Calculated properties

In2TeSe (space group Pmn21), 2D form, 2 monolayers | DFT (LDA) | conduction band minimum below the vacuum level: 4.6 eV
CdHfO3 (cadmium hafnium oxide) (space group C2/m), (0 0 1) facet, 7.1 Å thin film | DFT-PBE | conduction band minimum below the vacuum level: 3.5 eV
GaAlSe3 (gallium aluminum selenide) (space group Cc), (0 1 0) facet, 10.3 Å thin film | DFT-PBEsol | conduction band minimum below the vacuum level: 4.3 eV
zinc blende MgSe, (1 1 0) facet, 4.2 Å thin film | HSE06@PBE | conduction band minimum below the vacuum level: 3.1 eV